a-HfO2 with a surface OH coverage of 6.7 per nm², reaction BCl3 → BCl2* + Cl*, 1.19 nm² surface unit cell, gas-phase pressure of 10 Pa
functional: transition-state theory on r2SCAN+rVV10
remark: this method missed its lab check on sticking probabilities; includes a surface proton's move; one patch of a glass that a learned potential made; other bonds change too; the product can fall back, so it assumes a further step that takes 1 s
log10(r_net / s⁻¹) per site at 150 °C, competing reactions neglected: -0.4
log10(r_net / s⁻¹) per site at 250 °C, competing reactions neglected: -0.2
log10(r_net / s⁻¹) per site at 350 °C, competing reactions neglected: -0.1
log10(r_net / s⁻¹) per site at 450 °C, competing reactions neglected: 0.0

an isolated pair of neutral Li and Pb atoms, lowest electronic state found, relative to the separate atoms
functional: scalar-relativistic CCSD(T)
remark: not checked against measurements
interaction energy at a separation of 0.125 Å: 10060.3 eV
interaction energy at a separation of 0.15 Å: 7135.5 eV
interaction energy at a separation of 0.2 Å: 3971.5 eV
interaction energy at a separation of 0.25 Å: 2464.4 eV
interaction energy at a separation of 0.3 Å: 1637.3 eV
interaction energy at a separation of 0.35 Å: 1127.8 eV

H interstitial in an amorphous In-Zn mixed oxide (In:Zn = 1:5 by moles of metal), averaged over sites
functional: HSE06 hybrid DFT
remark: a learned potential made the glass; not checked against measurements; only 9 of 24 sites gave a value; a larger cell would probably lower r2SCAN's barrier at most sites
minimum one-step migration barrier of H from a metal cation to a lattice oxygen, giving OH, in the -1 charge state: 1.12 eV

InGaZnO4 in P2/m, P on O's site, with its cations ordered, on the O site with 2 Ga + 2 Zn neighbours at a mean 2.03 Å, net spin 0 μB at charge +1 and 1 μB at charge 0, in a metastable form at charge +1
functional: r2SCAN meta-GGA
remark: one charge is never the lowest (negative U)
generalised configuration coordinate offset ΔQ between the +1 and 0 charge states: 8.48 amu^½ Å
peak atomic displacement for the +1/0 charge-state pair: 0.66 Å

H2(ads) on O-precovered Rh(111) with an O areal density of 11.9 × 10^14 cm⁻², simulation cell of 1.01 nm² in the surface plane
functional: optB88-vdW//rev-vdW-DF2
remark: the same calculation in rev-vdW-DF2 missed its lab check on clean surfaces; it may split as it lands
change in adsorption energy relative to the clean surface (positive = weaker binding): 0.32 eV

solution-phase equilibrium C2H3N4⁻ + [Zn(H2O)6]²⁺ ⇌ [Zn(C2H3N4)(H2O)5]⁺ + H2O (solvent: water), ligand, in any protonation state: 3-amino-1,2,4-triazole
functional: r2SCAN-D4/SMD//B3LYP-D4 with 12 explicit outer waters
remark: the same calculation in ωB97M-V/SMD missed its lab check; the method's mean absolute error on like measurements is 1.9 log units
log K for binding at 25 °C: 5.6

CH3NH(a) → CH2NH(a) + H(a) on the Cu(111) facet
functional: harmonic transition-state theory on RPBE//rev-vdW-DF2
log10 of the forward rate coefficient in s⁻¹ at 200 °C: 2.3
log10 of the forward rate coefficient in s⁻¹ at 300 °C: 4.2
log10 of the forward rate coefficient in s⁻¹ at 400 °C: 5.6
log₁₀(k_−1/s⁻¹), reverse step, per site with θ = 1 for each reacting adsorbate, T = 300 °C: 5.5

gas-phase dissociation GaMe2Br → GaMeBr + CH3
functional: ωB97M-V//ωB97X-D3(BJ)
remark: not checked against measurements
0 K bond dissociation energy: 3.17 eV

elementary step *AlF + *H → *Al + *HF over Mo(321)
functional: rev-vdW-DF2
remark: this method puts whole depositions too far uphill
ΔE_rxn (species adsorbed separately): 1.93 eV

non-crystalline In–Ga–Zn oxide with [In]:[Ga]:[Zn] = 5:1:6, O atom (neighbours In at 2.06 Å (which has 4 O), Zn at 2.10 Å (4 O), In at 2.19 Å (6 O), In at 2.32 Å (5 O)), quenched structure 4, no defects, broadening of 1 eV, energy axis shifted so the ZnO peak matches experiment
functional: LAK with a full core hole on r2SCAN geometries
remark: such values missed their lab check; a learned potential made the glass
oxygen K-edge photoabsorption onset (defined by σ reaching 0.25 Mb): 530.94 eV
intensity-weighted mean energy of the O K-edge absorption (528–548 eV): 538.29 eV
O K-edge XAS peak position (1st of 2 peaks): 532.9 eV
position of the 2nd of 2 oxygen K-edge absorption peaks: 538.3 eV

gas-phase dissociation BEt3⁺ → BEt2⁺ + C2H5
functional: ωB97M-V//ωB97X-D3(BJ)
remark: not checked against measurements
dissociation energy (T = 0 K): 0.95 eV

C2H4 adsorption on TiN(111) carrying a complete O overlayer in the positions of the next N plane, not dissociated, surface concentration 1.08E14 cm-2
functional: r2SCAN+rVV10
remark: an idealized termination
deformation energy of the substrate: 0.00 eV
E(adsorbate in adsorbed geometry) − E(relaxed free adsorbate): 0.00 eV
interaction energy of the deformed adsorbate and surface: -0.22 eV
nonlocal correlation contribution to the adsorption energy (dispersion): -0.16 eV
ΔZPE_ads: 0.02 eV
highest harmonic ν̃ of the adsorbate: 3219 cm-1

BN in F-43m, cubic, coherent twin boundary with (111) as the twin plane, ortho-twin, ε⊥ = −3%, work term at constant σ⊥ included, boundary spacing 34 Å
functional: TASK on r2SCAN geometries
remark: not checked against measurements
calculated band gap of the perfect crystal: 5.297 eV

gaseous ZrH2, name: zirconium dihydride
functional: ωB97X-D3(BJ)
ω_1 (harmonic, 3 modes in ascending order): 576 cm-1
ω_2 (harmonic, 3 modes in ascending order): 1615 cm-1
ω_3 (harmonic, 3 modes in ascending order): 1644 cm-1

Ru(0001) with one fcc-bound H atom per top-layer Ru atom, N atom (in C8H25MoN4; bonded to H, 2 C and Mo) of reacted Mo(NMe2)4 (turned into C8H25MoN4 (with H from the slab, on Ru)), surface coverage 0.99 nm⁻²
functional: r2SCAN ΔSCF on r2SCAN+rVV10 geometries
remark: not checked against measurements; other products may be lower
core-level N 1s binding-energy shift (relative to N bonded to 2 C and Mo in gaseous Mo(NMe2)4, after adding the adsorbate-free surface's work function): 1.52 eV
initial-state part of the N 1s shift (relative to N bonded to 2 C and Mo in gaseous Mo(NMe2)4, after adding the adsorbate-free surface's work function): 2.69 eV
final-state (screening) part of the N 1s shift (relative to N bonded to 2 C and Mo in gaseous Mo(NMe2)4, after adding the adsorbate-free surface's work function): -1.17 eV

non-crystalline In–Ga–Zn oxide with [In]:[Ga]:[Zn] = 4:2:3, O atom (bonded to 1 In, 1 Ga and 1 Zn; 1.67 Å from the defect) at interstitial H (charge -1; as a hydroxyl; nearest metals Ga at 2.4 Å, Zn at 2.6 Å, Zn at 2.8 Å, In at 2.9 Å and Ga at 3.0 Å)
functional: HSE06 on r2SCAN geometries
remark: such values missed their lab check; a learned potential made the glass; metals trap two of the electrons, and in HSE06 such forms are almost never as stable as charge +1
¹⁷O NMR quadrupolar coupling parameter C_Q: 4.37 MHz

SiH3SiH2(ads) → SiH3(ads) + SiH2(ads) on mixed-terminated (Ni/Si) NiSi(111)
functional: harmonic transition-state theory on RPBE//rev-vdW-DF2
remark: the saddle has no imaginary mode on a rigid slab; an earlier saddle may be higher
log10 of the forward rate coefficient in s⁻¹ at 200 °C: 8.5
log10 of the forward rate coefficient in s⁻¹ at 300 °C: 9.0
log10 of the forward rate coefficient in s⁻¹ at 400 °C: 9.4
log₁₀(k_−1/s⁻¹), reverse step, per site with θ = 1 for each reacting adsorbate, T = 300 °C: 4.7

Σ7 (111) twist grain boundary in fcc Ir
functional: r2SCAN + Landauer transport
remark: this method missed its lab check
resistance–area product (RA): 0.490 fΩ m²
average reflection probability R: 48.1 %
Landauer–Büttiker conductance per unit area: 0.9817 ×10¹⁵ S/m²

non-crystalline In–Ga–Zn oxide with [In]:[Ga]:[Zn] = 2:1:1, O atom (bonded to 1 In, 1 Ga and 1 Zn; 3.36 Å from the defect) at an O vacancy (charge +2; the missing O was bonded to 3 In; nearest metals In at 2.2 Å, In at 2.5 Å, Ga at 2.7 Å, Zn at 2.7 Å and Zn at 2.8 Å)
functional: r2SCAN meta-GGA
remark: not checked against measurements; a learned potential made the glass; includes a lasting rearrangement of the glass; without the cell's charged background, about 0.2 eV higher per unit of positive charge; with the core hole its sign may differ
initial-state O 1s binding energy relative to the average for oxygen in the defect-free film: 0.37 eV
initial-state O 1s core-level shift (CLS) from the same atom's binding energy in the pristine structure: 0.02 eV

monoclinic ZrO2 in P2_1/c, monoclinic, molybdenum-on-zirconium substitution (Mo_Zr), total spin moment of 2 μB in the 0 charge state and 3 μB in the -1 charge state
functional: HSE06 hybrid DFT
generalised configuration coordinate offset ΔQ between the 0 and -1 charge states: 3.01 amu^½ Å
peak atomic displacement for the 0/-1 charge-state pair: 0.33 Å

Al(C2H5)2Cl on Al-terminated RuAl(100)
functional: rev-vdW-DF2
intra-adsorbate Al–Cl bond length: 2.36 Å

non-crystalline In–Ga–Zn oxide with [In]:[Ga]:[Zn] = 1:3:6, Zn atom (bonded to 4 O; 3.87 Å from the defect) at interstitial H (charge -1; as H on metal; nearest metals Zn at 1.6 Å, Zn at 1.7 Å, Ga at 2.3 Å, Zn at 2.9 Å and Zn at 3.0 Å)
functional: r2SCAN meta-GGA
remark: such values missed their lab check; a learned potential made the glass; usually not the lowest form at this charge
⁶⁷Zn C_Q: 19.1 MHz
quadrupolar asymmetry parameter ηQ: 0.16

Ge dangling-bond defect of the Ge_2O≡Ge type near the interface of Al2O3 on Ge(001), 0.3 Å into the Ge from interface 2, the lower (001) face of Ge against Al2O3, total charge 0, reaction: Ge• + HF → Ge-F + H
functional: r2SCAN+rVV10
remark: one path at one site in one model; the released atom ends up bonded, not free; a doubtful saddle; no saddle lies above both ends; not checked against measurements
transition-state energy relative to the isolated neutral dangling bond and gas-phase HF: -0.19 eV

α-cristobalite SiO2(101) with a surface F concentration of 4.9 × 10¹⁴ atoms/cm², etch step (*O)SiF3 + HF(g) + HF(g) → *OH + HF(g) + SiF4(g) (HF breaking the last Si-O back bond, with a second HF as the proton's relay; once the site has reacted with 2 HF), periodic slab with a lateral area of 1.63 nm²
functional: HSE06-D3(BJ)//r2SCAN+rVV10 with a ωB97M-V cluster correction
remark: not checked against measurements; a lower adsorbed state, with the proton already passed, may exist
coadsorption energy E_coads of both reactant molecules (negative = bound): -0.85 eV

α-Al2O3, nitrogen interstitial (N_i)
functional: HSE06 hybrid DFT
remark: a lower state may be missing; the guest may have taken a host atom's site; the host's gap may be too narrow; this method missed its lab check
(-/3-) level relative to the valence band maximum: 5.05 eV
(-/3-) level's depth below the conduction band minimum: 3.06 eV

Si(001)-(2×1)-H surface with SB steps (unrebonded), reaction Si2H6(g) + H* → SiH3* + SiH4(g) (exchange with a surface group; the molecule's Si atom gives one of its own H atoms to the leaving group, and takes the surface's) at a surface Si atom at a step's edge, 4.73 nm² slab cell
functional: transition-state theory on RPBE//r2SCAN+rVV10
remark: not checked against measurements
log10(rate/s⁻¹) per free site from the gas at 1 Torr, 400 °C: -12.8
log10(rate/s⁻¹) per free site from the gas at 1 Torr, 600 °C: -9.3
log10(rate/s⁻¹) per free site from the gas at 1 Torr, 800 °C: -7.0
log10(rate/s⁻¹) per free site from the gas at 1 Torr, 1000 °C: -5.4

bixbyite In2O3 in Ia-3, interstitial O next to interstitial O, charge 0, C1 symmetry, local vibrational mode: the highest of 2, mainly a stretch of O-O
functional: r2SCAN meta-GGA
squared amplitude of the normalized mass-weighted eigenvector on one O atom at a distance of 1.49 Å from the defect O: 0.51
fraction of the mode's kinetic energy on one of the two O atoms of the defect: 0.47
angle of the mode eigenvector to a ⟨110⟩ axis at one of the defect's two oxygen atoms: 19 degrees

fluorinated wz-ZnO(10-10), 11.9 F nm⁻², ligand transfer F* + AlH(CH3)2 → H* + AlF(CH3)2, which hands H to a top Zn atom (originally bonded to 4 F and 1 O), lateral cell area of 1.34 nm²
functional: RPBE//r2SCAN+rVV10
remark: not checked against measurements; the surface is metastable, as it has a lower form
adsorption energy E_ads prior to reaction, with negative values for exothermic adsorption: -0.95 eV
reaction energy from the separated reactants to the separated products: -0.97 eV
E(adsorbed products) − E(separated reactants): -1.61 eV
desorption energy of the gaseous reaction product: 0.64 eV
energy of the separated products relative to the separated reactants, in the most stable surface configuration found: -1.05 eV

Si dangling bond (backed by three Si) near the interface of HfO2/nitrided SiO2 on Si(001), interface 1 (SiO2 on the upper Si(001) face), 1.1 Å into the Si
functional: HSE06 hybrid DFT
remark: one site in one model
total spin magnetization in charge state +1: 0.00 Bohr magnetons
distance from the Si atom to its nearest bonded neighbour, Si, charge state +1: 2.25 Å
atomic charge of Si in the intrinsic atomic orbital basis, charge state +1: 0.24 e

amorphous organosilicate dielectric (SiCOH) containing one -CH3 group per silicon atom (simulated as Si22C22O33H66), reaction Si-O + HBr → Si-Br + H-O of one molecule with one Si-O bond, for one reaction site picked to give a low-energy product, where O joining 2 Si at 128° is displaced from Si bonded to 3 O and 1 C, breaking a 1.65 Å bond
functional: PBE0-D3(BJ) on r2SCAN+rVV10 geometries
remark: the same calculation in r2SCAN+rVV10 missed its lab check on reaction energies; the glass is a bond-switching model
reaction energy ΔE referenced to the isolated molecule and the bare glass, negative if favorable: -0.32 eV

polar o-HfO2 with 6.25% of the cations replaced by Nd and 1.56% of the O sites left vacant as compensation, (111)-oriented film at 0% biaxial strain, single Hf30Nd2O63 special quasirandom structure
functional: r2SCAN+rVV10
calculated density: 10.243 g/cc
effective polar phonon wavenumber: 299 cm-1

polar orthorhombic (Pca21) HfO2 with Gd on 6.25% of the cation sites, Ti on 3.12% of the cation sites and compensating vacancies on 1.56% of the O sites, stress-free, one quasi-random Hf29Gd2TiO63 cell, uniform polarization reversal with oxygen crossing the cation planes, through Pbcm
functional: r2SCAN+rVV10
remark: this method missed its lab check; real films switch at far lower fields
intrinsic Ec from the steepest slope of the path (forward): 16.6 MV/cm
intrinsic switching field from the maximum slope of the energy path, backward: 19.0 MV/cm